DFT results

Formula & Theory & Remark & Transition-state energy relative to the adsorbed reactant [eV] \\
\hline
dissociation step *Hf(HBr)(NH) → *Hf(NH) + *HBr on the (100) facet of HfN terminated by both Hf and N & RPBE//rev-vdW-DF2 & the program warned about an electronic state; a pose with a barely broken bond is lower; a lower path, on which other bonds change too, may exist; a reactant or product has no intact minimum & 0.76 \\
reaction cyclo[CH(SiCl)CHCHCHCH]* → cyclo[CH(Si)CHCHCHCH]* + Cl* on Si-terminated NbSi$_{2}$(10-12) & RPBE//rev-vdW-DF2 & the barrier may be too low, as DFT didn't follow the whole path & 0.36 \\
the reaction CH3C(C)NH* → CH3CNH* + C* on Rh(111) & RPBE//rev-vdW-DF2 & - & 0.90 \\
dissociation step *CHCHCHCCH → *CHCHCHC + *CH on the (100) facet of CoSi terminated by both Co and Si & RPBE//rev-vdW-DF2 & - & 1.20 \\